First-principles data

r²SCAN predicts that tetragonal TiNi6In [P4/mmm] has a density of states within about 0.2 eV of the Fermi energy of 0.803 states/eV per atom.
r²SCAN gives orthorhombic Ir2RhAl3 [Cmmm] (-1% biaxial strain in the (001) plane) (remark: doubtful: the average over energy may be far from the value at the Fermi level itself, and can even change the other way) a density of states within about 0.2 eV of the Fermi energy of 0.264 states/eV per atom.
WC predicts that monoclinic TaNbW2 [P2/m] has a density of states within about 0.2 eV of the Fermi energy of 0.736 states/eV per atom and an average electron speed at the Fermi level of 5.562 10⁵ m/s.
LDA gives tetragonal Sc2Se [I4/mmm] a density of states within about 0.2 eV of the Fermi energy of 0.806 states/eV per atom.
PBEsol gives tetragonal CuAg [P4/nmm] a density of states within about 0.2 eV of the Fermi energy of 0.279 states/eV per atom, an isotropically averaged Drude plasma energy of 8.497 eV, an intraband plasma energy for polarisation parallel to the basal plane of 8.716 eV, an ωp ∥ c of 8.040 eV, a ⟨ρλ⟩ (orientational average) of 8.090 10⁻¹⁶ Ω m² and a (ρλ)_ab of 7.568 10⁻¹⁶ Ω m².
optB88-vdW predicts that monoclinic HfSnSe2Te2 [Pm] has a density of states within about 0.2 eV of the Fermi energy of 0.300 states/eV per atom.
HSE06 gives V2TaIr [P42/mmc] a density of states within about 0.2 eV of the Fermi energy of 0.384 states/eV per atom.
HSE06 predicts that hexagonal TiS [P63/mmc] (-1.2% uniaxial strain along [1-100]) has a density of states within about 0.2 eV of the Fermi energy of 0.315 states/eV per atom, an average electron speed at the Fermi level of 3.433 10⁵ m/s, an energy relative to the unstrained structure of 0.415 meV/atom and a uniaxial stress (tension positive) of -1.446 GPa.
WC gives orthorhombic LaYPt2 [Amm2] a density of states within about 0.2 eV of the Fermi energy of 0.673 states/eV per atom and an average electron speed at the Fermi level of 4.792 10⁵ m/s.
r²SCAN predicts that tetragonal WSi [P4/nmm] has a density of states within about 0.2 eV of the Fermi energy of 0.229 states/eV per atom and an average electron speed at the Fermi level of 4.989 10⁵ m/s.
LDA (VWN) predicts that hexagonal LaPd2Ga3 [P6/mmm] has a density of states within about 0.2 eV of the Fermi energy of 0.411 states/eV per atom.
r²SCAN gives orthorhombic Pt2RhZn [Pmm2] a density of states within about 0.2 eV of the Fermi energy of 1.181 states/eV per atom, an average electron speed at the Fermi level of 2.669 10⁵ m/s, an isotropically averaged Drude plasma energy of 4.932 eV and a ⟨ρλ⟩ (orientational average) of 7.684 10⁻¹⁶ Ω m².
LDA predicts that tetragonal Pd7In [I4/mmm] (+2% uniaxial strain along [100]) has a density of states within about 0.2 eV of the Fermi energy of 1.306 states/eV per atom.
WC predicts that C54 TiGe2 [Fddd] (-1.5% uniaxial strain along [001], other dimensions held) has a density of states within about 0.2 eV of the Fermi energy of 0.352 states/eV per atom.
PBEsol gives CuAl2-type In2Cu [I4/mcm] (+3% shear strain between [001] and [100]) a density of states within about 0.2 eV of the Fermi energy of 0.369 states/eV per atom, an energy relative to the unstrained structure of 1.130 meV/atom and a shear stress τ of 0.729 GPa.
PBEsol predicts that La2RuPd [Amm2] has a density of states within about 0.2 eV of the Fermi energy of 0.514 states/eV per atom, an average electron speed at the Fermi level of 3.675 10⁵ m/s, a modulus of rigidity (Hill average) of 19.01 GPa, a Hill-averaged Young's modulus of 52.58 GPa, an isotropically averaged Drude plasma energy of 3.091 eV and a ⟨ρλ⟩ (orientational average) of 21.91 10⁻¹⁶ Ω m².
r²SCAN gives Ta2Nb2CN [P3m1] (-1% biaxial strain in the (11-20) plane) a density of states within about 0.2 eV of the Fermi energy of 0.369 states/eV per atom, an energy relative to the unstrained structure of 4.333 meV/atom and a mean biaxial stress (tension positive) of -5.284 GPa.
revTPSS gives rhombohedral La2Rh3Ni [R-3m] a density of states within about 0.2 eV of the Fermi energy of 0.572 states/eV per atom.
r²SCAN predicts that tetragonal ScInBiO2 [I4mm] (+2.4% biaxial strain in the (001) plane) has a density of states within about 0.2 eV of the Fermi energy of 0.209 states/eV per atom, an energy relative to the unstrained structure of 12.34 meV/atom and a mean biaxial stress (tension positive) of 4.284 GPa.
AM05 predicts that tetragonal Ru2Al3 [I4/mmm] (-4.5% biaxial strain in the (110) plane) has a density of states within about 0.2 eV of the Fermi energy of 0.252 states/eV per atom, an energy relative to the unstrained structure of 80.48 meV/atom and a mean biaxial stress (tension positive) of -23.61 GPa.
PBEsol+SOC gives WMoPt4 [P4/mmm] a density of states within about 0.2 eV of the Fermi energy of 0.682 states/eV per atom.
r²SCAN gives tetragonal Sc2RuIr [P4/mmm] a density of states within about 0.2 eV of the Fermi energy of 0.384 states/eV per atom, an average electron speed at the Fermi level of 6.921 10⁵ m/s, a modulus of rigidity (Hill average) of 75.75 GPa, a Hill-averaged Young's modulus of 197.4 GPa, an elastic constant C11 of 284.1 GPa and an elastic constant C12 of 109.4 GPa.
PBEsol predicts that orthorhombic AuPt [Pmmn] has a density of states within about 0.2 eV of the Fermi energy of 1.009 states/eV per atom and an average electron speed at the Fermi level of 3.502 10⁵ m/s.
HSE12s predicts that trigonal B3AlAsSb3 [P3m1] has a density of states within about 0.2 eV of the Fermi energy of 0.113 states/eV per atom.